Benchmark for Pt2In3 (P-3m1)

Lattice constant a: measured: 4.53 Å (D5_13) | calculated: GGA-PBE 4.616 Å; r2SCAN meta-GGA 4.567 Å; GGA-PBEsol 4.541 Å
Lattice constant c: measured: 5.51 Å (D5_13) | calculated: r2SCAN meta-GGA 5.581 Å; GGA-PBEsol 5.546 Å; GGA-PBE 5.633 Å